First-principles data

Calculations on a V_O–N complex near the o-HfO2(100)/a-SiO2 interface (within orthorhombic-phase HfO2 at a distance of 0.3 Å from interface 1) with r²SCAN (remark: one site in one model; not checked against measurements) yield a binding energy (positive if bound) relative to a free N atom (charge 0 before and after) of 5.25 eV, a binding energy (positive if bound) relative to a free N atom (charge -1 before and after) of 7.98 eV, a binding energy (positive if bound) relative to a free N atom (Fermi level at mid-gap of orthorhombic HfO2) of 5.24 eV and a binding energy (positive if bound) relative to a free N atom (Fermi level at the CBM of orthorhombic HfO2) of 7.44 eV.
With HISS, we obtain for N-decorated O vacancy near the interface of amorphous ZrO2 on amorphous SiO2 (distance from interface 1 into the amorphous ZrO2: 1.2 Å) (remark: one site in one model; the defect moves or rebonds away from this site; includes a wider rearrangement of the stack; not checked against measurements) a binding energy (positive if bound) relative to a free N atom (charge +1 before and after) of 3.92 eV.
Calculations on an O vacancy with added N near the interface of SiO2 on the (001) surface of Si (model 3) (distance from interface 1 into the amorphous SiO2: 5.6 Å) with HISS (remark: one site in one model; not checked against measurements) yield a binding energy (positive if bound) relative to a free N atom (charge 0 before and after) of 5.78 eV, a binding energy (positive if bound) relative to a free N atom (Fermi level at mid-gap of Si) of 6.36 eV and a binding energy (positive if bound) relative to a free N atom (Fermi level at the CBM of Si) of 7.07 eV.